When a (10-10)-cut slab of B4 (wurtzite, P63mc) AlN with 6 cationic layers and vacuum on both sides (3×2 cell with bare faces: 1 Sc substituted for Al, 92 Å² cell, dopant layer = 2nd cation layer from the surface) is calculated with LDA on r²SCAN+rVV10 geometries (remark: the same calculation in r2SCAN+rVV10 missed its lab check), the dopant segregation energy referenced to the mid-film site, negative when segregation is favored is -0.109 eV per Sc.